Relaxed structures from a DFT study of Si2Cl6 adsorbed on Ni/Si-terminated NiSi(111) precovered with 1.9 acac per nm²

They can include metastable forms and reference structures, such as a clean host or a free molecule. Learned potentials proposed many of the starting structures, and made any amorphous part.

A slab (C15Cl6H21Ni56O6Si66), relaxed in rev-vdW-DF2 with the first 68 atoms held:
170
Lattice="12.7812 0 0 -2.3901 12.0786 0 0 0 30" pbc="T T F"
Si 12.391 1.375 6
Si 5.402 4.395 6
Si 11.195 7.415 6
Si 4.207 10.434 6
Ni 7.761 0.351 6.214
Ni 0.773 3.371 6.214
Ni 6.566 6.391 6.214
Ni -0.422 9.41 6.214
Si 2.795 2.331 6.349
Si 8.588 5.351 6.349
Si 1.6 8.37 6.349
Si 7.393 11.39 6.349
Si 8.068 2.721 6.425
Si 1.08 5.741 6.425
Si 6.873 8.76 6.425
Si -0.115 11.78 6.425
Ni 10.09 1.681 6.56
Ni 3.102 4.701 6.56
Ni 8.895 7.721 6.56
Ni 1.907 10.74 6.56
Si 5.46 0.657 6.774
Si 11.253 3.677 6.774
Si 4.265 6.697 6.774
Si 10.058 9.716 6.774
Ni 4.741 2.824 7.511
Ni 10.534 5.844 7.511
Ni 3.546 8.863 7.511
Ni 9.339 11.883 7.511
Ni 1.213 1.257 7.78
Ni 7.007 4.277 7.78
Ni 0.018 7.296 7.78
Ni 5.811 10.316 7.78
Si 7.483 0.404 8.517
Si 0.494 3.424 8.517
Si 6.288 6.443 8.517
Si -0.701 9.463 8.517
Ni 8.646 2.4 8.731
Ni 1.658 5.42 8.731
Ni 7.451 8.439 8.731
Ni 0.463 11.459 8.731
Si 10.668 1.36 8.866
Si 3.16 1.75 8.942
Si 3.68 4.379 8.866
Si 8.953 4.77 8.942
Si 9.473 7.399 8.866
Si 1.965 7.789 8.942
Si 2.485 10.419 8.866
Si 7.758 10.809 8.942
Ni 5.182 0.71 9.077
Ni 10.975 3.73 9.077
Ni 3.987 6.749 9.077
Ni 9.78 9.769 9.077
Si 6.345 2.706 9.291
Si -0.643 5.725 9.291
Si 5.15 8.745 9.291
Si -1.838 11.765 9.291
Ni -0.167 1.853 10.028
Ni 5.627 4.873 10.028
Ni -1.362 7.892 10.028
Ni 4.432 10.912 10.028
Ni 9.087 0.286 10.296
Ni 2.099 3.305 10.296
Ni 7.892 6.325 10.296
Ni 0.903 9.345 10.296
Si 8.368 2.453 11.033
Si 1.38 5.472 11.033
Si 7.173 8.492 11.033
Si 0.185 11.512 11.033
Ni 3.746 1.422 11.217
Ni 8.325 10.507 11.243
Ni 9.521 4.47 11.275
Ni 2.549 7.494 11.261
Si 5.765 0.374 11.401
Si 11.544 3.381 11.408
Si 4.045 3.772 11.449
Si 4.557 6.415 11.405
Si 9.835 6.842 11.38
Si 10.346 9.461 11.383
Si 2.86 9.829 11.425
Si 11.049 0.767 11.474
Ni -0.932 5.735 11.531
Ni 6.072 2.71 11.553
Ni 4.875 8.76 11.566
Ni -2.096 11.8 11.57
Si 1.459 1.727 11.766
Si 7.218 4.747 11.827
Si 0.271 7.728 11.818
Si 6.049 10.783 11.828
Ni 0.716 3.89 12.514
Ni -0.523 9.928 12.571
Ni 7.652 0.92 12.679
Ni 6.433 6.972 12.688
Ni 9.972 2.354 12.832
Ni 2.943 5.307 12.817
Ni 8.765 8.398 12.802
Ni 1.737 11.357 12.783
Ni 10.329 6.413 13.534
Si 3.429 1.333 13.609
Si 9.173 4.377 13.639
Ni 3.344 9.453 13.648
Si 8.068 10.448 13.628
Ni 11.671 0.417 13.684
Ni 4.604 3.415 13.656
Si 2.247 7.382 13.654
Si -0.549 5.282 13.878
Si 10.711 8.72 13.919
Si 3.634 11.78 13.945
Ni 1.101 1.722 13.95
Si 11.911 2.811 14.038
Si 4.827 5.753 13.957
Ni -0.078 7.555 14.022
Si -1.347 11.575 14.006
Si 6.687 2.506 14.094
Ni 6.897 4.752 14.087
Si 5.436 8.545 14.113
Ni 5.716 10.783 14.069
Si 9.454 0.639 14.197
Si 2.389 3.547 14.213
Si 8.203 6.726 14.201
Si 1.11 9.643 14.204
O 6.743 1.82 15.645
C 6.242 0.471 15.732
O 5.508 7.858 15.669
O 0.48 10.18 15.679
C -0.887 10.623 15.713
C 5.053 6.494 15.754
C 10.897 9.401 15.757
O 9.306 0.756 15.891
O 8.117 6.859 15.902
O -0.433 7.561 16.072
C 4.898 11.532 16.137
C 6.132 5.504 16.157
H 9.946 9.76 16.176
H 4.277 1.129 16.298
C 7.493 5.691 16.303
C 6.263 11.681 16.279
H 3.06 7.08 16.352
H 5.74 4.584 16.603
H 9.346 4.632 16.571
C -1.324 8.29 16.557
H 4.48 10.619 16.573
H 8.08 10.589 16.58
C 5.059 0.455 16.68
H 3.476 5.391 16.747
C 3.868 6.417 16.698
H 1.978 0.342 16.809
H 2.237 11.527 16.777
C -1.047 11.53 16.923
H -2.09 11.869 17.013
C 8.375 4.761 17.078
C 7.106 10.733 17.074
H 7.907 3.778 17.22
H 6.616 9.758 17.2
Cl 0.606 5.127 17.488
H 5.374 0.815 17.676
H 4.166 6.733 17.714
H 9.869 7.734 17.831
Cl 11.209 1.952 17.904
C 10.932 8.02 17.931
H -0.752 11.011 17.851
H 8.584 5.209 18.067
H 7.306 11.179 18.064
Cl 2.839 2.752 18.281
H -1.292 7.213 18.42
H 10.959 8.935 18.544
Si 1.265 3.876 18.96
Si 12.233 2.528 19.574
Cl 0.092 0.869 20.601
Cl 1.897 4.976 20.573
Cl 10.985 3.634 20.774

A slab (C15Cl6H21Ni56O6Si66), relaxed in rev-vdW-DF2 with the first 68 atoms held:
170
Lattice="12.7812 0 0 -2.3901 12.0786 0 0 0 30" pbc="T T F"
Si 12.391 1.375 6
Si 5.402 4.395 6
Si 11.195 7.415 6
Si 4.207 10.434 6
Ni 7.761 0.351 6.214
Ni 0.773 3.371 6.214
Ni 6.566 6.391 6.214
Ni -0.422 9.41 6.214
Si 2.795 2.331 6.349
Si 8.588 5.351 6.349
Si 1.6 8.37 6.349
Si 7.393 11.39 6.349
Si 8.068 2.721 6.425
Si 1.08 5.741 6.425
Si 6.873 8.76 6.425
Si -0.115 11.78 6.425
Ni 10.09 1.681 6.56
Ni 3.102 4.701 6.56
Ni 8.895 7.721 6.56
Ni 1.907 10.74 6.56
Si 5.46 0.657 6.774
Si 11.253 3.677 6.774
Si 4.265 6.697 6.774
Si 10.058 9.716 6.774
Ni 4.741 2.824 7.511
Ni 10.534 5.844 7.511
Ni 3.546 8.863 7.511
Ni 9.339 11.883 7.511
Ni 1.213 1.257 7.78
Ni 7.007 4.277 7.78
Ni 0.018 7.296 7.78
Ni 5.811 10.316 7.78
Si 7.483 0.404 8.517
Si 0.494 3.424 8.517
Si 6.288 6.443 8.517
Si -0.701 9.463 8.517
Ni 8.646 2.4 8.731
Ni 1.658 5.42 8.731
Ni 7.451 8.439 8.731
Ni 0.463 11.459 8.731
Si 10.668 1.36 8.866
Si 3.16 1.75 8.942
Si 3.68 4.379 8.866
Si 8.953 4.77 8.942
Si 9.473 7.399 8.866
Si 1.965 7.789 8.942
Si 2.485 10.419 8.866
Si 7.758 10.809 8.942
Ni 5.182 0.71 9.077
Ni 10.975 3.73 9.077
Ni 3.987 6.749 9.077
Ni 9.78 9.769 9.077
Si 6.345 2.706 9.291
Si -0.643 5.725 9.291
Si 5.15 8.745 9.291
Si -1.838 11.765 9.291
Ni -0.167 1.853 10.028
Ni 5.627 4.873 10.028
Ni -1.362 7.892 10.028
Ni 4.432 10.912 10.028
Ni 9.087 0.286 10.296
Ni 2.099 3.305 10.296
Ni 7.892 6.325 10.296
Ni 0.903 9.345 10.296
Si 8.368 2.453 11.033
Si 1.38 5.472 11.033
Si 7.173 8.492 11.033
Si 0.185 11.512 11.033
Ni 3.747 1.422 11.216
Ni 8.324 10.508 11.246
Ni 9.519 4.471 11.276
Ni 2.549 7.494 11.257
Si 5.767 0.375 11.402
Si 11.543 3.382 11.407
Si 4.045 3.772 11.448
Si 4.557 6.416 11.404
Si 9.834 6.843 11.381
Si 10.344 9.461 11.383
Si 2.86 9.829 11.425
Si 11.048 0.767 11.475
Ni -0.933 5.736 11.531
Ni 6.072 2.711 11.553
Ni 4.875 8.761 11.566
Ni -2.096 11.801 11.57
Si 1.459 1.727 11.765
Si 7.216 4.75 11.827
Si 0.271 7.727 11.817
Si 6.048 10.785 11.833
Ni 0.716 3.89 12.514
Ni -0.523 9.926 12.568
Ni 7.653 0.921 12.683
Ni 6.43 6.976 12.692
Ni 9.969 2.353 12.832
Ni 2.941 5.306 12.815
Ni 8.765 8.4 12.804
Ni 1.739 11.36 12.782
Ni 10.327 6.413 13.537
Si 3.429 1.336 13.607
Si 9.169 4.378 13.639
Si 2.252 7.385 13.65
Ni 3.346 9.46 13.649
Si 8.065 10.45 13.633
Ni 11.669 0.416 13.684
Ni 4.602 3.417 13.654
Ni 1.101 1.722 13.949
Si -0.551 5.282 13.877
Si 10.714 8.717 13.919
Si 11.911 2.81 14.027
Si 4.821 5.756 13.956
Ni -0.074 7.555 14.022
Si -1.347 11.575 14.001
Si 3.631 11.788 13.954
Si 6.688 2.513 14.09
Ni 6.892 4.758 14.087
Si 5.431 8.547 14.12
Ni 5.715 10.788 14.075
Si 9.456 0.644 14.208
Si 2.389 3.547 14.219
Si 8.2 6.73 14.203
Si 1.113 9.644 14.198
O 6.747 1.834 15.644
C 6.24 0.488 15.74
O 5.487 7.856 15.676
O 0.486 10.183 15.672
C -0.882 10.623 15.706
C 5.033 6.491 15.756
C 10.904 9.399 15.755
O 9.311 0.769 15.903
O 8.101 6.859 15.903
O -0.409 7.573 16.076
C 4.896 11.55 16.149
C 6.114 5.501 16.153
H 9.954 9.757 16.177
H 4.287 1.178 16.326
C 7.477 5.685 16.291
H 3.037 7.073 16.348
C 6.26 11.699 16.294
H 5.725 4.578 16.593
H 9.333 4.63 16.558
C -1.305 8.297 16.558
H 4.477 10.638 16.586
H 8.07 10.593 16.593
C 5.059 0.484 16.694
C 3.845 6.412 16.699
H 1.992 0.344 16.788
H 3.451 5.385 16.757
H 2.222 11.563 16.783
C -1.035 11.535 16.911
H -2.076 11.879 17.005
C 8.359 4.751 17.061
C 7.102 10.752 17.093
H 7.895 3.764 17.19
H 6.606 9.784 17.237
Cl 0.392 4.979 17.441
H 5.386 0.829 17.691
H 4.142 6.734 17.712
Cl 11.459 2.136 17.813
H 9.909 7.706 17.841
H -0.736 11.021 17.841
C 10.96 8.034 17.938
H 8.56 5.19 18.053
H 7.314 11.211 18.075
H -1.238 7.254 18.44
H 10.952 8.958 18.536
Si 0.095 3.356 18.641
Cl 1.869 2.362 18.917
Cl 10.315 5.047 20.524
Si -0.66 4.088 20.73
Cl 0.698 5.399 21.53
Cl 11.888 2.488 21.99

A slab (C15Cl6H21Ni56O6Si66), relaxed in rev-vdW-DF2 with the first 68 atoms held:
170
Lattice="12.7812 0 0 -2.3901 12.0786 0 0 0 30" pbc="T T F"
Si 12.391 1.375 6
Si 5.402 4.395 6
Si 11.195 7.415 6
Si 4.207 10.434 6
Ni 7.761 0.351 6.214
Ni 0.773 3.371 6.214
Ni 6.566 6.391 6.214
Ni -0.422 9.41 6.214
Si 2.795 2.331 6.349
Si 8.588 5.351 6.349
Si 1.6 8.37 6.349
Si 7.393 11.39 6.349
Si 8.068 2.721 6.425
Si 1.08 5.741 6.425
Si 6.873 8.76 6.425
Si -0.115 11.78 6.425
Ni 10.09 1.681 6.56
Ni 3.102 4.701 6.56
Ni 8.895 7.721 6.56
Ni 1.907 10.74 6.56
Si 5.46 0.657 6.774
Si 11.253 3.677 6.774
Si 4.265 6.697 6.774
Si 10.058 9.716 6.774
Ni 4.741 2.824 7.511
Ni 10.534 5.844 7.511
Ni 3.546 8.863 7.511
Ni 9.339 11.883 7.511
Ni 1.213 1.257 7.78
Ni 7.007 4.277 7.78
Ni 0.018 7.296 7.78
Ni 5.811 10.316 7.78
Si 7.483 0.404 8.517
Si 0.494 3.424 8.517
Si 6.288 6.443 8.517
Si -0.701 9.463 8.517
Ni 8.646 2.4 8.731
Ni 1.658 5.42 8.731
Ni 7.451 8.439 8.731
Ni 0.463 11.459 8.731
Si 10.668 1.36 8.866
Si 3.16 1.75 8.942
Si 3.68 4.379 8.866
Si 8.953 4.77 8.942
Si 9.473 7.399 8.866
Si 1.965 7.789 8.942
Si 2.485 10.419 8.866
Si 7.758 10.809 8.942
Ni 5.182 0.71 9.077
Ni 10.975 3.73 9.077
Ni 3.987 6.749 9.077
Ni 9.78 9.769 9.077
Si 6.345 2.706 9.291
Si -0.643 5.725 9.291
Si 5.15 8.745 9.291
Si -1.838 11.765 9.291
Ni -0.167 1.853 10.028
Ni 5.627 4.873 10.028
Ni -1.362 7.892 10.028
Ni 4.432 10.912 10.028
Ni 9.087 0.286 10.296
Ni 2.099 3.305 10.296
Ni 7.892 6.325 10.296
Ni 0.903 9.345 10.296
Si 8.368 2.453 11.033
Si 1.38 5.472 11.033
Si 7.173 8.492 11.033
Si 0.185 11.512 11.033
Ni 3.747 1.421 11.217
Ni 8.325 10.507 11.243
Ni 9.519 4.472 11.275
Ni 2.547 7.494 11.261
Si 5.766 0.374 11.403
Si 11.543 3.383 11.405
Si 4.045 3.771 11.449
Si 4.556 6.416 11.404
Si 9.835 6.843 11.381
Si 10.346 9.461 11.383
Si 2.86 9.83 11.424
Si 11.049 0.766 11.474
Ni -0.932 5.736 11.531
Ni 6.072 2.71 11.553
Ni 4.875 8.76 11.566
Ni -2.095 11.8 11.57
Si 1.46 1.727 11.765
Si 7.216 4.748 11.827
Si 0.27 7.728 11.822
Si 6.049 10.784 11.831
Ni 0.716 3.889 12.514
Ni -0.52 9.927 12.57
Ni 7.654 0.921 12.681
Ni 6.431 6.973 12.689
Ni 9.969 2.354 12.828
Ni 2.941 5.306 12.815
Ni 8.764 8.398 12.803
Ni 1.737 11.357 12.786
Ni 10.326 6.413 13.536
Si 3.431 1.336 13.609
Si 9.17 4.377 13.64
Ni 3.344 9.453 13.646
Si 8.067 10.451 13.629
Ni 11.673 0.416 13.682
Ni 4.602 3.416 13.656
Si 2.245 7.38 13.656
Ni 1.102 1.725 13.949
Si -0.547 5.285 13.873
Si 10.713 8.72 13.914
Si 3.637 11.778 13.947
Si 11.909 2.808 14.023
Si 4.822 5.755 13.953
Ni -0.079 7.553 14.031
Si -1.337 11.579 14.002
Si 6.684 2.506 14.095
Ni 6.892 4.752 14.087
Si 5.436 8.55 14.114
Ni 5.723 10.787 14.072
Si 9.459 0.649 14.206
Si 2.389 3.551 14.222
Si 8.199 6.726 14.202
Si 1.111 9.64 14.206
O 6.739 1.82 15.646
C 6.252 0.466 15.732
O 5.493 7.86 15.669
C 10.894 9.412 15.748
O 0.48 10.174 15.681
C -0.884 10.626 15.709
C 5.033 6.497 15.751
O 9.322 0.78 15.9
O 8.099 6.859 15.902
O -0.462 7.549 16.098
C 4.921 11.538 16.139
C 6.109 5.508 16.159
H 9.941 9.78 16.152
H 4.286 1.111 16.321
C 7.471 5.691 16.301
H 3.048 7.113 16.346
C 6.282 11.708 16.295
H 5.716 4.588 16.603
H 9.32 4.627 16.576
C -1.36 8.287 16.554
H 4.512 10.624 16.58
H 8.098 10.616 16.596
C 5.074 0.433 16.687
H 3.424 5.41 16.731
C 3.841 6.429 16.689
H 2.002 0.334 16.821
H 2.256 11.503 16.772
C -1.043 11.534 16.92
H -2.08 11.894 16.999
C 8.349 4.762 17.081
C 7.13 10.771 17.098
H 7.878 3.78 17.225
H 6.64 9.801 17.249
Cl -0.31 4.23 17.337
H 5.394 0.779 17.685
H 4.142 6.728 17.707
H 9.752 7.805 17.753
H -0.77 11.004 17.849
C 10.826 8.016 17.9
H 8.559 5.213 18.067
H 7.342 11.238 18.075
H 11.308 7.164 18.388
H 10.893 8.91 18.54
Cl 3.318 2.886 18.573
Si 0.316 4.68 19.229
Cl 1.29 6.484 19.253
Si 1.802 3.025 19.944
Cl 0.821 1.229 20.07
Cl 11.479 4.769 20.492
Cl 2.579 3.503 21.778
